TlBa2AcF8 [I-4m2]
functional: r²SCAN
V_zz at the Tl nucleus: -1.56 ×10²¹ V/m²
η of the EFG at Tl: 0.00
V_zz at the Ac nucleus: 5.21 ×10²¹ V/m²
η of the EFG at Ac: 0.00
V_zz at the F nucleus: 0.90 ×10²¹ V/m²
η of the EFG at F: 0.51

TmTi2Ga4 [I4/mmm]
functional: r²SCAN
V_zz at the Ti nucleus: -2.53 ×10²¹ V/m²
η of the EFG at Ti: 0.00
magnitude of the Ti quadrupole coupling constant: 15.1 MHz
highest pure quadrupole resonance frequency of titanium: 3.24 MHz
V_zz at the Ga nucleus: -6.76 ×10²¹ V/m²
η of the EFG at Ga: 0.36

TlAsClF3 [P-1]
functional: r²SCAN
V_zz at the Cl nucleus: -1.73 ×10²¹ V/m²
η of the EFG at Cl: 0.52
magnitude of the Cl quadrupole coupling constant: 3.42 MHz
highest pure quadrupole resonance frequency of chlorine: 1.79 MHz

BaRhV2O8 [P-3]
functional: r²SCAN
V_zz at the Ba nucleus: -4.64 ×10²¹ V/m²
η of the EFG at Ba: 0.00
magnitude of the Ba quadrupole coupling constant: 26.5 MHz
highest pure quadrupole resonance frequency of barium: 13.2 MHz
V_zz at the Rh nucleus: 19.6 ×10²¹ V/m²
η of the EFG at Rh: 0.00

Rb3Ac3UTe8 [R-3m]
functional: r²SCAN+rVV10
V_zz at the Rb nucleus: -2.36 ×10²¹ V/m²
η of the EFG at Rb: 0.20
magnitude of the Rb quadrupole coupling constant: 7.61 MHz
highest pure quadrupole resonance frequency of rubidium: 3.83 MHz
V_zz at the Ac nucleus: 8.80 ×10²¹ V/m²
η of the EFG at Ac: 0.16

Pt4Ag2Au5 [P-1]
functional: r²SCAN
V_zz at the Ag nucleus: -3.32 ×10²¹ V/m²
η of the EFG at Ag: 0.75

HfSiS [P4/nmm]
functional: r²SCAN
V_zz at the S nucleus: -1.97 ×10²¹ V/m²
η of the EFG at S: 0.00
magnitude of the S quadrupole coupling constant: 3.31 MHz
highest pure quadrupole resonance frequency of sulfur: 1.65 MHz

Nb8Ni2PdSb4 [I-42m]
functional: r²SCAN
V_zz at the Nb nucleus: 6.13 ×10²¹ V/m²
η of the EFG at Nb: 0.69
magnitude of the Nb quadrupole coupling constant: 47.5 MHz
highest pure quadrupole resonance frequency of niobium: 7.60 MHz
V_zz at the Ni nucleus: 4.95 ×10²¹ V/m²
η of the EFG at Ni: 0.26

PdRhTiSe4 [Cm]
functional: r²SCAN
V_zz at the Rh nucleus: -1.72 ×10²¹ V/m²
η of the EFG at Rh: 0.41
V_zz at the Ti nucleus: -1.78 ×10²¹ V/m²
η of the EFG at Ti: 0.30
magnitude of the Ti quadrupole coupling constant: 10.6 MHz
highest pure quadrupole resonance frequency of titanium: 2.25 MHz

Mg5NiPt6 [Immm]
functional: r²SCAN
V_zz at the Ni nucleus: -8.34 ×10²¹ V/m²
η of the EFG at Ni: 0.79
magnitude of the Ni quadrupole coupling constant: 32.7 MHz
highest pure quadrupole resonance frequency of nickel: 17.9 MHz

Mg3Rh2 [I4/mmm]
functional: r²SCAN
V_zz at the Rh nucleus: 2.19 ×10²¹ V/m²
η of the EFG at Rh: 0.00

NH4Te2 [I-42m]
functional: r²SCAN+rVV10
V_zz at the N nucleus: 0.19 ×10²¹ V/m²
η of the EFG at N: 0.00
magnitude of the N quadrupole coupling constant: 0.092 MHz
highest pure quadrupole resonance frequency of nitrogen: 0.069 MHz
V_zz at the H nucleus: 3.02 ×10²¹ V/m²
η of the EFG at H: 0.02

La2Zn3Ga4Al [P-4m2]
functional: r²SCAN
V_zz at the La nucleus: 5.65 ×10²¹ V/m²
η of the EFG at La: 0.16
magnitude of the La quadrupole coupling constant: 28.1 MHz
highest pure quadrupole resonance frequency of lanthanum: 6.01 MHz
V_zz at the Al nucleus: -1.80 ×10²¹ V/m²
η of the EFG at Al: 0.00

Ca2Rh3CuAs4 [P-4m2]
functional: r²SCAN
V_zz at the Ca nucleus: -0.51 ×10²¹ V/m²
η of the EFG at Ca: 0.63
magnitude of the Ca quadrupole coupling constant: 0.504 MHz
highest pure quadrupole resonance frequency of calcium: 0.103 MHz
V_zz at the Cu nucleus: 1.02 ×10²¹ V/m²
η of the EFG at Cu: 0.00

YMnW2O8 [P1]
functional: r²SCAN+U
V_zz at the Y nucleus: 7.02 ×10²¹ V/m²
η of the EFG at Y: 0.26
V_zz at the Mn nucleus: 5.85 ×10²¹ V/m²
η of the EFG at Mn: 0.93
magnitude of the Mn quadrupole coupling constant: 46.7 MHz
highest pure quadrupole resonance frequency of manganese: 12.5 MHz

CuAl3 [P4_2/n]
functional: r²SCAN
V_zz at the Cu nucleus: -1.36 ×10²¹ V/m²
η of the EFG at Cu: 0.29
magnitude of the Cu quadrupole coupling constant: 7.24 MHz
highest pure quadrupole resonance frequency of copper: 3.67 MHz

RbCuCrTe2S [P21/m]
functional: r²SCAN+rVV10
V_zz at the Rb nucleus: -4.16 ×10²¹ V/m²
η of the EFG at Rb: 0.88
magnitude of the Rb quadrupole coupling constant: 13.4 MHz
highest pure quadrupole resonance frequency of rubidium: 7.54 MHz
V_zz at the Cu nucleus: -3.74 ×10²¹ V/m²
η of the EFG at Cu: 0.22

Cu5Zn [P-62m]
functional: r²SCAN
V_zz at the Zn nucleus: 0.36 ×10²¹ V/m²
η of the EFG at Zn: 0.00
magnitude of the Zn quadrupole coupling constant: 1.05 MHz
highest pure quadrupole resonance frequency of zinc: 0.316 MHz

Cs3LaF7 [Cm]
functional: r²SCAN
V_zz at the La nucleus: 9.60 ×10²¹ V/m²
η of the EFG at La: 0.76
magnitude of the La quadrupole coupling constant: 47.8 MHz
highest pure quadrupole resonance frequency of lanthanum: 9.62 MHz

YIr3P [I4mm]
functional: r²SCAN
V_zz at the Y nucleus: 3.96 ×10²¹ V/m²
η of the EFG at Y: 0.00
V_zz at the P nucleus: -4.19 ×10²¹ V/m²
η of the EFG at P: 0.00

Pu4Cl5F4 [I4/m]
functional: r²SCAN+U
V_zz at the F nucleus: -3.35 ×10²¹ V/m²
η of the EFG at F: 0.20

Sr3Fe2(SeO3)6 [R-3c]
functional: r²SCAN+U
V_zz at the Sr nucleus: 5.13 ×10²¹ V/m²
η of the EFG at Sr: 0.96
magnitude of the Sr quadrupole coupling constant: 37.8 MHz
highest pure quadrupole resonance frequency of strontium: 5.81 MHz
V_zz at the Se nucleus: -36.0 ×10²¹ V/m²
η of the EFG at Se: 0.15

PtCuAg2 [P4mm]
functional: r²SCAN
V_zz at the Cu nucleus: 0.20 ×10²¹ V/m²
η of the EFG at Cu: 0.00
magnitude of the Cu quadrupole coupling constant: 1.06 MHz
highest pure quadrupole resonance frequency of copper: 0.532 MHz

RbAtF [I4/mmm]
functional: r²SCAN+rVV10
V_zz at the Rb nucleus: -0.98 ×10²¹ V/m²
η of the EFG at Rb: 0.00
magnitude of the Rb quadrupole coupling constant: 3.16 MHz
highest pure quadrupole resonance frequency of rubidium: 1.58 MHz
V_zz at the At nucleus: 278 ×10²¹ V/m²
η of the EFG at At: 0.00

Pd7GeAs2 [I4/mmm]
functional: r²SCAN
V_zz at the Ge nucleus: -1.09 ×10²¹ V/m²
η of the EFG at Ge: 0.00
magnitude of the Ge quadrupole coupling constant: 5.17 MHz
highest pure quadrupole resonance frequency of germanium: 0.861 MHz
V_zz at the As nucleus: -3.39 ×10²¹ V/m²
η of the EFG at As: 0.00

Sr3Pd2Cu [Pnma]
functional: r²SCAN
V_zz at the Cu nucleus: 5.51 ×10²¹ V/m²
η of the EFG at Cu: 0.05
magnitude of the Cu quadrupole coupling constant: 29.3 MHz
highest pure quadrupole resonance frequency of copper: 14.7 MHz

LiCuPu2O2Se2 [P-4m2]
functional: r²SCAN
V_zz at the Li nucleus: 0.00 ×10²¹ V/m²
V_zz at the Cu nucleus: -0.30 ×10²¹ V/m²
η of the EFG at Cu: 0.00
magnitude of the Cu quadrupole coupling constant: 1.60 MHz
highest pure quadrupole resonance frequency of copper: 0.799 MHz
V_zz at the Se nucleus: 7.21 ×10²¹ V/m²

Pd3Ag2Sn [Cmmm]
functional: r²SCAN
V_zz at the Ag nucleus: -2.58 ×10²¹ V/m²
η of the EFG at Ag: 0.71
V_zz at the Sn nucleus: 5.85 ×10²¹ V/m²
η of the EFG at Sn: 0.59

La3MnGa3 [C2/m]
functional: r²SCAN
V_zz at the Mn nucleus: -0.94 ×10²¹ V/m²
η of the EFG at Mn: 0.37
magnitude of the Mn quadrupole coupling constant: 7.53 MHz
highest pure quadrupole resonance frequency of manganese: 2.20 MHz

AgBC4N4 [P-43m]
functional: r²SCAN
V_zz at the Ag nucleus: 0.00 ×10²¹ V/m²
V_zz at the B nucleus: 0.00 ×10²¹ V/m²
V_zz at the C nucleus: -4.57 ×10²¹ V/m²
η of the EFG at C: 0.00
V_zz at the N nucleus: -7.33 ×10²¹ V/m²
η of the EFG at N: 0.00

L12 CrPt3
functional: r²SCAN
V_zz at the Cr nucleus: 0.06 ×10²¹ V/m²
η of the EFG at Cr: 0.00
magnitude of the Cr quadrupole coupling constant: 0.208 MHz
highest pure quadrupole resonance frequency of chromium: 0.104 MHz

BaPdBi [P-6m2]
functional: r²SCAN+rVV10
V_zz at the Ba nucleus: -4.75 ×10²¹ V/m²
η of the EFG at Ba: 0.00
magnitude of the Ba quadrupole coupling constant: 27.1 MHz
highest pure quadrupole resonance frequency of barium: 13.5 MHz
V_zz at the Pd nucleus: 5.96 ×10²¹ V/m²
η of the EFG at Pd: 0.00